Crystal, Symmetry, Functional, Remark, ΔH_mix relative to BaMgAg (I4/mmm) and SrMgAg (I4/mmm) [meV atom⁻¹]
Ag2BaMg2Sr, "Fmm2, no. 42", vdW-DF3-opt2, doubtful: it includes the strain energy of another functional's geometry, 1.510